Computed values

- orthorhombic (SOF3)(PF6) [Pnma]: r2SCAN+rVV10 average volume per atom 12 A^3/atom
- orthorhombic lithium strontium copper nitride (Li3SrCuN2) [Imma]: HSE06 hybrid DFT theoretical minimum vertical gap between the valence and conduction bands 1.33 eV, theoretical Eg^SOC 1.10 eV
- stannite copper magnesium tin sulfide: r2SCAN meta-GGA enthalpy of formation -0.7 eV atom⁻¹
- rhombohedral Fe-Co-Al compound Fe4CoAl2 [R-3m]: r2SCAN meta-GGA maximum local moment m_max 2.69 μ_B, magnetisation μ0M 1.50 T, absolute DOS spin polarization at EF 32 %, FM stabilisation energy against the most favourable competing order 78 meV per magnetic atom